monoclinic In2ZrBr4Cl2 (C2/m) was studied in r2SCAN+rVV10, where its electric field gradient V_zz at In equals -1.47 ×10²¹ V/m², its electric field gradient asymmetry η at the indium nucleus equals 0.21, its absolute value of eQV_zz/h at the indium nucleus equals 27.5 MHz, its highest zero-field quadrupole resonance frequency of the In nuclei equals 4.56 MHz, its electric field gradient V_zz at Zr equals -6.00 ×10²¹ V/m² and its electric field gradient asymmetry η at the zirconium nucleus equals 0.20.

orthorhombic AcAg2BSe4 (I222) was studied in r2SCAN meta-GGA, where its electric field gradient V_zz at Ag equals 10.2 ×10²¹ V/m², its electric field gradient asymmetry η at the silver nucleus equals 0.88, its electric field gradient V_zz at Ac equals -15.9 ×10²¹ V/m², its electric field gradient asymmetry η at the actinium nucleus equals 0.18, its electric field gradient V_zz at B equals 0.23 ×10²¹ V/m² and its electric field gradient asymmetry η at the boron nucleus equals 0.42.

C15 CaAl2 (Fd-3m) was studied in r2SCAN meta-GGA, where its electric field gradient V_zz at Ca equals 0.00 ×10²¹ V/m², its electric field gradient V_zz at Al equals 0.75 ×10²¹ V/m², its electric field gradient asymmetry η at the aluminum nucleus equals 0.00, its absolute value of eQV_zz/h at the aluminum nucleus equals 2.64 MHz and its highest zero-field quadrupole resonance frequency of the Al nuclei equals 0.793 MHz.

Within r2SCAN+rVV10, C38H30S2 (P-1) is found to have an electric field gradient V_zz at S of -19.9 ×10²¹ V/m², an electric field gradient asymmetry η at the sulfur nucleus of 0.94, an absolute value of eQV_zz/h at the sulfur nucleus of 33.3 MHz and a highest zero-field quadrupole resonance frequency of the S nuclei of 19.0 MHz.

Within r2SCAN+rVV10, triclinic C8H12CuN6O6 (P-1) is found to have an electric field gradient V_zz at Cu of -9.34 ×10²¹ V/m², an electric field gradient asymmetry η at the copper nucleus of 0.54, an absolute value of eQV_zz/h at the copper nucleus of 49.7 MHz and a highest zero-field quadrupole resonance frequency of the Cu nuclei of 26.0 MHz.

Within r2SCAN+rVV10, hexagonal Tm6CoBi2 (P-62m) is found to have an electric field gradient V_zz at Co of 3.23 ×10²¹ V/m², an electric field gradient asymmetry η at the cobalt nucleus of 0.00, an absolute value of eQV_zz/h at the cobalt nucleus of 32.8 MHz, a highest zero-field quadrupole resonance frequency of the Co nuclei of 7.03 MHz, an electric field gradient V_zz at Bi of -6.31 ×10²¹ V/m² and an electric field gradient asymmetry η at the bismuth nucleus of 0.00.

Within r2SCAN meta-GGA, trigonal SrPtGeO6 (P-31c) is found to have an electric field gradient V_zz at Sr of -7.41 ×10²¹ V/m², an electric field gradient asymmetry η at the strontium nucleus of 0.00, an absolute value of eQV_zz/h at the strontium nucleus of 54.6 MHz, a highest zero-field quadrupole resonance frequency of the Sr nuclei of 9.10 MHz, an electric field gradient V_zz at Ge of 2.34 ×10²¹ V/m² and an electric field gradient asymmetry η at the germanium nucleus of 0.00.

tetragonal NaCe5Te8 (I-4) was studied in r2SCAN+rVV10, where its electric field gradient V_zz at Na equals 0.54 ×10²¹ V/m², its electric field gradient asymmetry η at the sodium nucleus equals 0.00, its absolute value of eQV_zz/h at the sodium nucleus equals 1.37 MHz and its highest zero-field quadrupole resonance frequency of the Na nuclei equals 0.684 MHz.